Calculated properties

## ordered Cd0.25Zn0.75O (Pmn21), substitutional nickel impurity at the zinc site (NiZn), 2a site at (0, 0.82, 0.5)
HSE06 results
transition level above valence band (+1/0): 0.94 eV
transition level below conduction band (+1/0): 1.05 eV

## MgO (210) surface (Fm-3m), outermost layer half a layer of MgO, subsurface MgO, from the bulk band edges
r²SCAN results
electron affinity: -0.1 eV
observed: MgO (rocksalt, Fm-3m): electron affinity = 0.85 eV (300 K)